Calculated properties

| Compound | Case | Method | Theoretical energy band gap [eV] |
|---|---|---|---|
| LaAuGe | (11-20) slab, film thickness ~9 Å, plane indexed on the ordered lattice | PBEsol | 0.00 |